{"compound": "Ge₇Se₈Sn", "space_group": "Cm", "system": "+0.8% (001) biaxial strain", "method": "GLLB-SC", "calculated direct gap Eg,dir [eV]": 1.681}
{"compound": "Al₃In₅N₈", "space_group": "P3m1", "method": "DFT (PBE)", "volume per atom [A^3/atom]": 13.9}
{"compound": "quartz (O₂Si)", "space_group": "P3₂21", "method": "r²SCAN+D3(BJ)", "remark": "doubtful: it includes the strain energy of another functional's geometry", "energy per atom referenced to the Cc structure [meV/atom]": -19.73}
{"compound": "GeSiTa", "space_group": "I4mm", "method": "PET-MAD-S 1.6 (machine-learned potential)", "ΔEf [eV atom⁻¹]": -0.21}